r2SCAN meta-GGA predicts that SrPbCdO2Cl2 in Cm, No. 8 (remark: without LO-TO splitting) has a highest zone-center phonon of 533 cm⁻¹.